Calculated properties

compound	space group	method	result
RbK4I5	I4/mmm	r²SCAN+rVV10	basal-plane hole effective mass 2.5 m_e; mh* along c 3.7 m_e
CaSn2O5	P-1	r2SCAN	hole effective mass at 6° from [11−1] 2.6 m_e; effective hole mass at 23 degrees from the direction perpendicular to the a–c plane 5.1 m_e; hole band mass in a direction inclined at 14° to [100] 8.4 m_e